DFT results

Compound & Space group & System & Method & Remark & Result \\
\hline
monoclinic potassium hypophosphite (010) & C2/c & 2 H termination above K, from the bulk band edges & DFT-r2SCAN & - & electron affinity 0.31 eV \\
tetragonal strontium disulfide (112) & I4/mcm & half a plane of Sr2S2 termination above S & DFT-r2SCAN & - & outer atoms move out from slab middle (S) 0.03 Å; outer atoms move out from slab middle (Sr) -0.30 Å \\
orthorhombic silver metasilicate & P2_12_12_1 & H interstitial defect & DFT-HSE06 & - & transition level above valence band (+1/0) 1.93 eV; transition level below conduction band (+1/0) 0.09 eV \\
rhombohedral Cr1 H6 O6 Rb3 (11-20) & R-3c & 2 Rb termination above 2 O, from the bulk band edges & DFT-HSE06 & - & ionization potential 4.55 eV \\
In2ZrF6 & C2/m & (110) surface, ending in In over F & r²SCAN+rVV10 & - & surface energy 0.25 J/m2 \\
orthorhombic Ga1 N1 O1 Zn1 (010) & Pca2_1 & ZnO termination above GaN & DFT-r2SCAN & - & outer atoms move out from slab middle (Zn) -0.20 Å; outer atoms move out from slab middle (O) -0.01 Å \\
KNb3O8 & Cmcm & F on O's site, site 8f at 0 0.43 0.56 & r²SCAN with HSE06 band edges & further charges may be stable & zero phonon line (hole capture at charge 0) 3.68 eV; relaxation energy (hole capture at charge 0) 0.81 eV; mean phonon energy (hole capture at charge 0) 90 meV; lower bound on the Huang Rhys factor (hole capture at charge 0) 9.1; classical barrier to nonradiative capture (hole capture at charge 0) 2.52 eV; emission peak if radiative (hole capture at charge 0) 2.86 eV \\
trigonal Bi1 O6 Sb1 Sn1 & P-31c & O vacancy, at the chemical potential limit most favorable to the defect & r²SCAN with HSE06 band edges & further charges may be stable & formation energy with Fermi level at valence band top (charge +2) -1.47 eV; formation energy with Fermi level at valence band top (charge +1) 0.24 eV; formation energy with Fermi level at valence band top (charge 0) 1.64 eV; formation energy with Fermi level at valence band top (charge -1) 4.72 eV; formation energy with Fermi level at valence band top (charge -2) 7.69 eV \\
BaAl4O7 & Pmn21 & (100) surface, ending in half a plane of BaO over Al & DFT-r2SCAN & - & outer atoms move out from slab middle (O) 0.14 Å; outer atoms move out from slab middle (Ba) -0.08 Å \\
Sr2ZnO3 & Pnma & interstitial Zn & r²SCAN with HSE06 band edges & further charges may be stable & emission width at 300 K (hole capture at charge +1) 0.62 eV \\
α-alumina & - & pair made of a F-for-O substitution and a Ca-for-Al substitution & PBE0 & - & binding energy (positive if they attract) (Ca_Al(+1) + F_O(+1) → Ca_Al–F_O(+2)) 0.24 eV; binding energy (positive if they attract) (Ca_Al(0) + F_O(+1) → Ca_Al–F_O(+1)) 0.59 eV; binding energy (positive if they attract) (Ca_Al(-1) + F_O(+1) → Ca_Al–F_O(0)) 0.90 eV; binding energy (positive if they attract) (Ca_Al(-1) + F_O(-1) → Ca_Al–F_O(-2)) 0.64 eV \\
Bi2O2(SeO4) & Ccce & Zr on Bi's site, in equilibrium with the phases into which the crystal would decompose & r²SCAN with HSE06 band edges & - & formation energy with Fermi level in mid gap 1.29 eV \\